Simulation summary

Sr2CdO3 (space group I4/mmm) / SevenNet-l3i5 (machine-learned potential) / VRH shear modulus G: 50.20 GPa / Young's modulus (Voigt–Reuss–Hill average): 125.8 GPa / C11: 143.7 GPa / C12: 53.42 GPa / C13: 51.34 GPa / C33: 167.6 GPa